Relaxed structures from a DFT study of randomly placed interstitial N atoms in IrAl (Pm-3m); 6.1 per 100 lattice sites, begun on the site that a learned potential chose

They can include metastable forms, forms that only their symmetry keeps from distorting, and reference structures, such as a clean host or a free molecule. Many lattices were held, and may come from another functional. Learned potentials proposed many of the starting structures, and made any amorphous part.

A periodic cell (106 Al, 106 Ir and 13 N atoms), relaxed in PBEsol with the lattice free:
225
Lattice="-0.0223 -12.2958 6.091 3.0204 -6.1111 -12.1189 15.023 3.0784 2.9985" pbc="T T T"
Al 4.507 -7.515 -10.649
Ir 2.982 -9.027 -9.264
Ir 6.027 -9.015 -9.243
Ir 9.065 -6.082 -9.112
Ir 12.061 -6.066 -9.111
Ir 3.018 -6.012 -9.127
Ir 6.044 -6.024 -9.135
Al 7.479 -10.596 -7.75
Al 4.5 -10.762 -7.705
Al 4.486 -7.567 -7.732
Al 16.524 -4.435 -7.667
N 5.981 -12.783 -7.641
Al 7.537 -7.608 -7.643
Al 10.604 -7.6 -7.573
Al 7.542 -4.576 -7.584
Al 10.56 -4.601 -7.574
Al 4.517 -4.529 -7.592
Al 13.447 -4.373 -7.641
Al 4.457 -13.837 -7.519
Al 13.636 -7.591 -7.53
Ir 2.884 -9.251 -6.493
Ir 5.905 -9.072 -6.432
N 15.397 -7.599 -6.276
Ir 5.999 -6.046 -6.197
Ir 2.89 -12.289 -6.119
Ir 9.289 -12.21 -6.087
Ir 12.095 -12.245 -6.096
Ir 14.967 -9.539 -6.079
Ir 9.183 -9.181 -6.143
Ir 12.101 -9.18 -6.078
Ir 9.038 -6.155 -6.097
Ir 3.01 -6.112 -6.125
Ir 14.929 -5.675 -6.147
Ir 3.008 -3.04 -6.067
Ir 2.989 -18.303 -6.02
Ir 2.97 -15.333 -6
N 7.454 -11.318 -6.014
Ir 12.054 -6.094 -6.049
Ir 9.066 -3.253 -6.003
Ir 6.011 -3.078 -6.014
Ir 15.036 -2.906 -6.045
Ir 5.995 -15.301 -5.92
Ir 5.688 -12.219 -5.684
Ir 12.044 -3.181 -5.65
Al 4.317 -7.815 -4.794
Al 7.763 -7.809 -4.697
Al 16.45 -7.73 -4.69
Al 10.562 -13.774 -4.613
Al 13.544 -13.774 -4.622
N 3.435 -9.458 -4.572
Al 10.583 -7.688 -4.57
Al 13.538 -7.672 -4.575
Al 1.682 -4.609 -4.564
Al 16.525 -4.482 -4.646
Al 4.501 -16.791 -4.479
Al 7.53 -16.811 -4.514
Al 7.591 -13.766 -4.523
Al 13.505 -10.768 -4.519
Al 10.584 -10.702 -4.494
Al 16.529 -10.746 -4.538
Al 7.445 -4.668 -4.495
Al 4.497 -4.642 -4.468
Al 16.498 -1.47 -4.524
Al 4.382 -13.816 -4.398
N 6.055 -8.568 -4.425
Al 10.507 -4.691 -4.435
Al 13.563 -4.597 -4.413
Al 10.545 -1.719 -4.397
Al 13.626 -1.581 -4.444
Al 7.674 -10.729 -4.28
Al 4.483 -10.923 -4.064
Ir 6.002 -6.638 -3.466
Ir 12.041 -15.401 -3.444
Ir 14.99 -15.282 -3.101
Ir 12.085 -12.272 -3.081
Ir 14.965 -9.223 -3.07
Ir 3.043 -6.454 -3.074
Ir 9 -6.213 -3.078
Ir 15.033 -6.185 -3.091
Ir 3.038 -2.876 -3.068
Ir 5.991 -2.775 -3.072
Ir 9.099 -15.384 -3.048
Ir 2.935 -15.313 -2.979
Ir 6.035 -15.31 -2.964
Ir 2.587 -12.316 -2.982
Ir 15.011 -12.265 -3.026
Ir 12.042 -9.19 -3.031
Ir 12.049 -6.188 -3.017
Ir 15.087 -3.165 -2.966
Ir 8.97 -3.148 -2.98
Ir 6.42 -12.324 -2.883
Ir 9.224 -12.338 -2.949
Ir 9.112 -9.201 -2.935
Ir 12.073 -3.216 -2.85
Ir 12.074 -0.405 -2.898
N 6.045 -4.783 -2.654
Ir 2.878 -9.379 -2.643
Ir 6.158 -9.409 -2.602
N 4.491 -12.232 -2.355
Al 1.332 -4.574 -1.715
Al 16.511 -7.682 -1.579
Al 16.581 -4.777 -1.571
N 12.199 -15.036 -1.49
Al 10.644 -13.937 -1.541
Al 16.471 -13.755 -1.498
Al 13.555 -13.728 -1.498
Al 16.414 -10.726 -1.54
Al 13.532 -7.703 -1.523
Al 10.543 -7.575 -1.539
Al 7.461 -7.539 -1.461
Al 4.582 -4.718 -1.544
Al 13.551 -4.726 -1.499
Al 7.479 -4.6 -1.464
Al 10.501 -4.616 -1.499
Al 7.535 -1.489 -1.516
Al 1.496 -1.361 -1.525
Al 4.53 -1.396 -1.528
Al 7.619 -13.976 -1.445
Al 4.526 -13.856 -1.411
Al 1.366 -10.825 -1.369
Al 10.618 -10.797 -1.444
Al 13.433 -10.761 -1.449
Al 1.487 -7.805 -1.385
Al 4.575 -7.764 -1.431
Al 10.536 -1.646 -1.432
Al 13.674 -1.632 -1.408
Al 7.729 -10.826 -1.291
Al 4.562 -10.752 -1.219
N 2.916 -4.61 -0.784
N 15.308 -1.541 -0.338
Ir 2.996 -2.716 -0.057
Ir 14.972 -12.259 0.037
Ir 14.851 -9.261 0.03
Ir 11.925 -9.083 -0.006
Ir 9.053 -8.773 0.011
Ir 15.008 -6.291 0.017
Ir 12.007 -6.086 -0.005
Ir 8.991 -5.973 0.013
Ir 15.069 -3.505 0.029
Ir 8.996 -3.02 0.019
Ir 6.002 -2.932 -0.024
Ir 9.044 -0.002 -0.037
Ir 12.051 0.005 -0.046
Ir 3.018 0.142 0.017
Ir 6.039 0.067 -0.01
Ir 14.988 0.428 -0.014
Ir 9.186 -12.758 0.052
Ir 6.174 -12.393 0.114
Ir 2.882 -12.337 0.084
Ir 3.015 -6.428 0.053
Ir 5.993 -6.118 0.15
Ir 12.075 -3.076 0.06
Ir 12.014 -12.455 0.15
N 8.897 -10.77 0.244
Ir 2.953 -9.401 0.15
Ir 6.094 -9.228 0.179
Al 1.425 -4.429 1.352
Al 4.571 -4.395 1.409
Al 10.571 1.513 1.362
Al 4.484 -13.739 1.513
Al 13.42 -10.757 1.513
Al 10.432 -10.734 1.45
Al 1.233 -7.713 1.531
Al 13.483 -7.646 1.483
Al 10.514 -7.499 1.515
Al 13.501 -4.638 1.541
Al 7.492 -4.516 1.519
Al 10.52 -4.524 1.506
Al 7.542 -1.475 1.503
Al 10.559 -1.496 1.508
Al 13.466 -1.477 1.542
Al 4.526 -1.417 1.494
Al 13.462 1.654 1.476
Al 7.553 -13.881 1.574
Al 1.483 -13.756 1.551
Al 1.447 -10.799 1.591
Al 4.565 -10.816 1.563
Al 7.57 -10.766 1.627
Al 16.397 -10.777 1.587
Al 4.783 -7.693 1.604
Al 7.523 -7.585 1.597
N 3.002 -7.63 1.969
N 11.878 -10.775 2.659
Ir 3.003 -5.708 2.703
Ir 15.006 0.134 2.893
Ir 9.054 -9.084 2.991
Ir 9.021 -6.045 3.012
Ir 12.001 -6.013 3.019
Ir 15.015 -3.071 2.969
Ir 6.066 -2.983 3.013
Ir 9.048 -3 3.021
Ir 12.001 -3.045 3.042
Ir 11.982 0.113 3.009
Ir 9.083 -12.419 3.086
Ir 3.004 -12.255 3.103
Ir 6.035 -12.2 3.102
Ir 14.972 -12.234 3.098
Ir 3.009 -9.432 3.066
Ir 6.034 -9.208 3.118
Ir 14.9 -9.184 3.08
Ir 11.975 -8.814 3.064
Ir 14.953 -6.178 3.067
Ir 6.034 -6.034 3.091
Al 10.547 -10.748 4.405
Al 13.589 -1.457 4.409
Al 7.584 -10.741 4.51
Al 13.412 -10.7 4.481
Al 7.537 -7.649 4.52
Al 7.591 -4.551 4.495
Al 10.484 -4.618 4.499
Al 13.503 -4.613 4.522
Al 1.503 -10.696 4.612
Al 4.495 -10.7 4.616
Al 4.537 -7.686 4.58
Al 10.478 -7.588 4.553
Al 13.499 -7.609 4.59
Ir 9.022 -9.234 5.912
Ir 11.986 -9.201 5.988
Ir 15 -3.073 5.972
Ir 6.009 -9.19 6.07
Ir 14.971 -9.075 6.092
Ir 12.016 -6.208 6.066
Ir 15.007 -6.135 6.097
Al 7.502 -10.789 7.497
Al 13.48 -7.647 7.58

A periodic cell (106 Al, 106 Ir and 13 N atoms), relaxed in PBEsol with the lattice free:
225
Lattice="-3.0383 12.3143 6.0463 3.004 -6.1587 12.0788 15.0541 3.0553 -0.021" pbc="T T T"
N 1.581 0.408 0.122
Al 7.539 1.542 1.447
Al 10.55 4.576 1.424
Al 4.585 1.507 1.466
Al 10.504 1.597 1.47
Al 13.491 4.669 1.527
Al 1.541 1.623 1.586
Ir 8.892 5.885 2.61
Ir 5.962 6.009 2.643
Ir 3.128 0.004 2.96
Ir 6.085 0.067 3.01
Ir 6.043 3.06 2.991
Ir 9.033 3.072 2.972
Ir 14.986 3.138 3.001
Ir 3.089 6.075 2.972
Ir 12.043 6.174 3.004
N 8.017 7.791 2.975
Ir 0.033 3.09 3.081
Ir 3.082 3.094 3.078
Ir 11.995 3.19 3.051
Ir 0.047 6.069 3.075
Al -1.502 7.748 4.45
Al 4.519 -1.48 4.458
Al 1.42 -1.371 4.486
Al 1.545 1.567 4.515
Al 4.544 1.571 4.517
Al 7.537 1.612 4.513
Al 10.504 1.649 4.521
Al 13.52 1.618 4.531
Al 7.598 4.538 4.542
Al 1.686 7.569 4.483
Al 4.722 7.554 4.527
Al 1.654 4.574 4.556
Al 4.639 4.624 4.562
Al 13.529 4.702 4.566
Al 10.486 4.752 4.553
N 6.516 6.06 4.569
N 9.28 6.291 4.557
Al 10.518 7.707 4.554
Al 13.557 7.699 4.605
Al 7.514 10.787 4.579
Al 10.504 10.83 4.573
Al 7.689 7.531 4.79
Ir 0.343 9.067 5.918
Ir 2.99 0.088 6.016
Ir 6.039 0.105 5.997
Ir 9.032 0.092 5.999
Ir 12.013 0.139 6.03
Ir 12.026 3.143 6.04
Ir 15.028 3.147 6.037
Ir 3.224 6.132 6.048
Ir 3.222 9.144 5.998
N 13.617 9.921 6.029
Ir 0.402 12.005 5.991
Ir 3.183 12.253 5.957
Ir 6.047 12.356 5.998
Ir 8.956 12.389 6.002
Ir 11.859 12.434 6.029
Ir 15.027 0.175 6.104
Ir 3.079 3.039 6.084
Ir 0.065 3.097 6.08
Ir 6.033 3.101 6.113
Ir 9.03 3.116 6.073
Ir 0.389 6.058 6.06
Ir 12.062 6.17 6.128
Ir 6.088 9.174 6.073
Ir 11.741 9.185 6.088
Ir 8.944 9.258 6.143
Ir 2.941 -2.713 6.271
Ir 6.02 6.106 6.514
Ir 8.999 6.059 6.559
Al 4.511 -1.37 7.519
Al 7.578 -1.404 7.454
Al 10.565 -1.446 7.507
Al 13.561 -1.439 7.523
Al 1.504 1.502 7.548
Al 4.533 1.488 7.535
Al 10.538 1.564 7.538
Al 13.546 1.582 7.524
Al 1.726 7.629 7.504
Al 1.807 10.768 7.476
Al 4.613 10.798 7.521
Al 7.497 10.889 7.528
Al 10.449 10.87 7.521
Al -1.539 11.17 7.453
Al 1.445 -1.434 7.638
Al 7.526 1.55 7.554
Al 10.593 4.526 7.636
Al 1.627 4.557 7.607
Al 13.562 4.645 7.552
Al 13.575 7.663 7.625
Al 10.327 13.949 7.551
Al 7.481 4.501 7.75
Al 4.472 4.561 7.69
Al 10.497 7.708 7.684
Al 4.619 7.762 7.683
Al 13.582 10.591 7.719
Al 7.571 7.736 7.803
N -1.578 9.366 7.797
Ir 6.001 -2.847 8.691
Ir 0.363 9.282 8.686
Ir 9.053 -2.837 8.952
Ir 6.031 0.048 9.046
Ir 9.049 0.038 8.988
Ir 12.069 0.022 8.992
Ir 12.088 3.026 9.048
N 3.007 4.603 8.951
Ir 5.985 12.401 9.042
Ir 11.737 12.473 8.951
Ir 3.038 -3.077 9.09
Ir 3.011 -0.128 9.126
Ir 15.05 0.008 9.069
Ir 9.046 2.941 9.087
Ir 0.049 2.986 9.101
Ir 5.973 2.985 9.121
Ir 15.039 3.035 9.075
Ir 0.086 6.11 9.087
Ir 12.043 6.087 9.121
Ir 11.988 9.28 9.101
Ir 3.164 9.368 9.062
Ir 6.09 9.382 9.102
Ir 9.033 9.691 9.113
Ir 8.904 12.509 9.086
Ir 3.029 2.618 9.17
Ir 9.094 5.718 9.259
Ir 5.981 6.116 9.282
Ir 3.068 6.56 9.267
N 8.758 7.711 9.365
N 5.965 -3.874 10.433
N -0.723 9.337 10.378
Al 7.465 -1.589 10.487
Al 13.54 -1.555 10.487
Al 10.537 -1.546 10.465
Al 16.527 -1.518 10.492
Al 7.527 1.475 10.538
Al 10.56 1.47 10.503
Al 1.587 4.51 10.524
Al 13.501 7.613 10.528
Al 10.362 7.69 10.517
Al 1.546 7.928 10.528
Al 13.62 10.689 10.537
Al 4.548 10.877 10.545
Al 4.368 -4.759 10.582
Al 4.558 -1.651 10.576
Al 1.526 -1.601 10.603
Al 4.545 1.387 10.638
Al 13.559 1.48 10.56
Al 10.592 4.428 10.621
Al 4.471 4.537 10.585
Al 13.589 4.519 10.566
Al 7.486 10.935 10.597
Al 10.568 10.994 10.578
Al 1.476 1.393 10.652
Al 7.458 4.517 10.65
Al 7.48 7.664 10.739
Al 4.593 7.822 10.673
Ir 8.99 -0.092 11.906
Ir 12.031 -0.081 11.917
Ir 9.015 -3.13 11.962
Ir 12.007 -3.108 11.968
Ir 14.914 -3.052 12.017
Ir 6.014 -0.042 12.04
N 11.452 7.718 12.029
Ir 3.032 9.507 11.978
Ir 2.968 -3.077 12.139
Ir 17.671 -3.09 12.059
Ir 3.02 -0.09 12.127
Ir 15.026 -0.021 12.064
Ir 3.031 2.908 12.08
Ir 12.087 2.945 12.072
Ir 6.033 2.98 12.076
Ir 9.037 2.959 12.06
Ir 15.064 2.961 12.098
Ir -0.038 5.785 12.065
Ir 12.09 5.804 12.067
Ir 3.041 5.97 12.115
Ir 9.023 5.959 12.127
Ir 15.077 5.982 12.077
N 0.564 7.707 12.098
Ir 6.061 9.307 12.088
Ir 9.023 9.471 12.057
Ir 12.094 9.613 12.068
Ir 6.028 6.089 12.166
Ir 6.035 -3.015 12.295
Al 10.497 1.401 13.298
Al 10.469 -1.698 13.381
Al 4.363 7.732 13.404
Al 7.529 -1.617 13.517
Al 7.54 1.452 13.503
Al 4.531 4.441 13.542
Al 13.461 7.624 13.526
Al 7.54 7.682 13.547
Al 4.514 -1.566 13.64
Al 1.51 1.437 13.619
Al 4.552 1.42 13.602
Al 13.513 1.475 13.603
Al 16.556 1.496 13.637
Al 1.527 4.471 13.598
Al 7.591 4.471 13.586
Al 13.606 4.543 13.591
Al 10.52 4.573 13.587
Al 10.44 7.697 13.596
Al 13.631 10.819 13.579
Al 1.585 7.585 13.687
Ir 6.102 5.753 15.046
N 5.285 7.576 15.001
Ir 9.009 9.254 15.03
Ir 12.02 9.281 15.017
Ir 3.069 2.878 15.064
Ir 6.143 2.879 15.064
Ir 9.098 3.01 15.079
Ir 15.038 3.029 15.141
Ir 12.06 3.333 15.123
Ir 3.07 5.783 15.095
Ir -0.026 6.078 15.089
Ir 15.047 6.103 15.088
Ir 9.039 6.159 15.089
Ir 12.045 6.194 15.05
Al 7.497 7.68 16.5
Al 10.516 7.718 16.52
Al 13.454 7.695 16.529
Al 4.685 4.383 16.552
Al 1.567 4.481 16.61
Al 7.65 4.505 16.585
Al 4.541 7.568 16.68

A periodic cell (106 Al, 106 Ir and 13 N atoms), relaxed in PBEsol with the lattice free:
225
Lattice="-0.0217 -6.0484 12.2625 -9.0622 9.0505 6.1365 -12.1014 -9.082 -3.049" pbc="T T T"
Al -10.568 -7.605 -1.642
Al -13.709 -7.544 -1.615
Ir -12.185 -9.074 -0.436
Ir -12.104 -6.108 -0.151
Ir -15.09 -6.058 -0.021
Ir -9.107 -6.077 -0.022
Ir -9.094 -3.042 0.009
Ir -6.156 -3.029 -0.021
Al -10.641 -7.767 1.405
Al -13.583 -7.666 1.437
Al -4.622 -4.495 1.418
Al -1.663 -1.487 1.383
N -11.915 -9.386 1.536
Al -16.504 -4.478 1.538
Al -13.547 -4.543 1.457
Al -10.582 -4.54 1.47
Al -7.596 -4.546 1.537
Al -13.566 -1.523 1.5
Al -10.547 -1.486 1.534
Al -4.645 -1.478 1.485
N -18.391 -2.934 1.647
Al -7.555 -1.515 1.583
Al -4.565 1.475 1.561
Ir -12.031 -6.196 2.656
Ir -3.112 -2.952 2.728
Ir -9.108 -6.072 2.984
Ir -6.055 -6.06 3
Ir -12.017 -2.957 2.982
Ir -9.061 -3.02 3.034
N -19.63 -0.682 2.991
Ir -12.026 0.054 3.048
Ir -14.901 -6.085 3.059
Ir -14.923 -3.033 3.075
Ir -6.063 -3.033 3.055
Ir -17.765 0.032 3.115
Ir -14.986 0.001 3.08
Ir -9.035 0.018 3.103
Ir -6.035 -0.005 3.128
Ir -3.033 -0.015 3.055
Ir -5.959 3.059 3.108
Ir -12.052 -12.036 3.179
Ir -9.114 -8.993 3.159
Ir -9.061 3.065 3.16
Ir -12.111 -9.01 3.48
Ir -17.723 -3.042 3.527
Al -13.366 -4.604 4.372
Al -7.628 -4.651 4.536
Al -13.522 -1.443 4.539
Al -10.668 4.567 4.544
Al -7.52 4.701 4.481
Al -7.623 -7.537 4.593
N -11.837 -5.783 4.613
Al -4.578 -4.743 4.576
Al -10.529 -4.451 4.558
N -3.059 -3.671 4.594
Al -19.585 -1.631 4.598
Al -4.485 -1.57 4.632
Al -10.524 -1.46 4.578
Al -1.43 -1.477 4.636
Al -16.578 1.535 4.64
Al -13.618 1.537 4.587
Al -10.618 1.556 4.563
Al -4.411 1.56 4.585
Al -7.553 1.685 4.615
Al -13.681 4.538 4.589
Al -13.634 -10.604 4.714
Al -10.593 -10.566 4.704
Al -13.643 -7.587 4.715
Al -10.663 -7.425 4.692
Al -7.485 -1.502 4.668
Al -16.423 -1.449 4.721
Al -16.319 -4.583 4.753
Ir -6.082 -3.386 6.016
Ir -9.045 -3.046 6.023
Ir -12.184 3.059 6.026
Ir -12.254 6.079 6.002
Ir -6.173 -6.188 6.147
Ir -12.078 -2.75 6.088
Ir -18.102 -0.001 6.081
Ir -2.987 0.02 6.142
Ir -12.074 0.101 6.074
Ir -9.023 0.083 6.087
Ir -6.038 0.427 6.05
Ir -15.18 3.022 6.139
Ir -9.335 3.032 6.098
N -7.49 3.846 6.113
Ir -9.328 6.076 6.063
Ir -12.128 -12.129 6.197
Ir -15.167 -9.137 6.204
Ir -9.11 -9.071 6.191
Ir -9.145 -6.101 6.204
N -13.221 -4.456 6.216
Ir -14.993 -2.863 6.218
Ir -15.066 0.06 6.18
Ir -5.607 3.161 6.17
Ir -12.119 -9.155 6.314
Ir -15.081 -6.163 6.274
Ir -18.03 -2.97 6.268
Ir -12.218 -6.322 6.529
Ir -3.399 -6.098 6.518
Ir -3.147 -2.949 6.464
N -6.121 -1.482 6.565
Al -16.572 -7.576 7.614
Al -10.663 -4.552 7.587
Al -7.616 -4.583 7.625
Al -10.552 -1.403 7.554
Al -10.578 1.537 7.614
Al -13.606 1.55 7.602
Al -7.508 1.68 7.644
Al -10.634 4.585 7.561
Al -13.638 -10.626 7.722
Al -10.624 -10.615 7.73
Al -7.621 -7.598 7.673
Al -16.529 -4.43 7.702
Al -19.579 -1.569 7.689
Al -7.619 -1.477 7.66
Al -4.616 -1.461 7.719
Al -16.618 -1.443 7.736
Al -13.562 -1.419 7.714
Al -16.669 1.478 7.676
Al -4.457 1.56 7.716
Al -10.587 -7.648 7.776
Al -4.716 -7.634 7.766
Al -4.679 -4.505 7.806
Al -1.562 -4.474 7.793
Al -7.497 4.676 7.771
Al -13.687 -7.705 7.867
Al -13.618 -4.533 7.992
Ir -12.117 3.099 8.838
Ir -9.141 -3.019 8.891
Ir -12.07 -2.97 9.045
Ir -12.062 0.046 9.084
Ir -9.019 0.08 9.144
Ir -9.057 3.085 9.148
Ir -9.158 6.093 9.07
Ir -12.133 -12.127 9.165
Ir -9.124 -12.101 9.202
Ir -15.166 -9.156 9.246
Ir -6.17 -9.076 9.239
Ir -9.08 -6.065 9.187
Ir -6.162 -6.08 9.239
Ir -15.097 0.022 9.211
Ir -6.076 0.011 9.198
Ir -5.983 3.16 9.192
Ir -12.102 -9.12 9.289
Ir -9.107 -9.091 9.252
Ir -12.108 -6.127 9.306
Ir -15.113 -5.995 9.294
Ir -3.148 -6.032 9.281
Ir -18.055 -5.633 9.272
Ir -6.165 -3.105 9.262
Ir -3.107 -3.012 9.299
Ir -18.116 -2.873 9.278
Ir -15.08 -2.945 9.286
Al -16.676 -7.508 10.566
Al -10.548 -4.757 10.647
Al -10.551 -1.219 10.623
Al -13.611 -10.621 10.726
Al -10.621 -10.638 10.732
Al -4.655 -7.537 10.732
Al -1.619 -4.519 10.68
Al -7.647 -1.578 10.7
Al -4.606 -1.589 10.706
Al -13.533 -1.497 10.739
Al -7.451 1.564 10.703
N -12.139 2.407 10.731
Al -10.46 4.562 10.704
Al -7.535 4.668 10.69
Al -7.65 -10.616 10.763
Al -13.625 -7.568 10.771
Al -10.585 -7.593 10.777
Al -7.65 -7.55 10.769
Al -19.628 -4.474 10.826
Al -13.563 -4.487 10.801
Al -7.63 -4.546 10.78
Al -4.639 -4.547 10.763
Al -16.592 -4.426 10.817
N -9.883 -2.989 10.804
Al -16.655 -1.49 10.777
Al -13.713 1.421 10.773
Al -10.439 1.589 10.754
N -5.878 1.527 11.844
Ir -11.745 -3.011 11.876
Ir -0.361 -6.002 12.12
Ir -15.116 -9.078 12.227
Ir -12.098 -9.08 12.249
Ir -3.206 -6.012 12.247
Ir -6.088 -0.391 12.243
Ir -9.081 -6.05 12.324
Ir -6.154 -6.089 12.277
Ir -18.081 -6.048 12.265
Ir -15.114 -6.05 12.268
Ir -12.054 -6.048 12.273
Ir -6.074 -3.165 12.315
Ir -18.194 -3.012 12.335
Ir -3.07 -3.033 12.259
Ir -15.167 -0.073 12.273
Ir -12.077 -0.022 12.306
Ir -9.043 0.001 12.285
Ir -8.704 3.048 12.256
N -10.609 3.609 12.332
Ir -15.257 -3.006 12.38
Ir -8.974 -3.053 12.591
N -13.211 -3.019 13.237
Al -16.641 -7.64 13.801
Al -13.622 -4.701 13.817
Al -19.66 -4.642 13.833
Al -16.615 -4.545 13.81
Al -10.589 -4.516 13.849
Al -4.512 -1.629 13.759
Al -16.703 -1.523 13.843
Al -10.623 -1.498 13.81
Al -13.681 -1.36 13.845
Al -7.505 1.527 13.764
Al -10.602 1.562 13.784
Al -7.522 -4.565 13.916
Al -7.555 -1.554 13.874
Ir -5.907 0.006 14.98
Ir -12.184 0.002 15.31
Ir -9.134 0.024 15.274
Ir -9.07 3.012 15.286
Ir -15.214 -3.009 15.399
Ir -12.191 -2.991 15.379
Al -7.584 1.464 16.694
Al -10.704 1.51 16.781
